{"formula": "MgYAuCu", "sg": "F-43m", "xc": "PET-OMat-S (machine-learned potential)", "bulk modulus [GPa]": 76}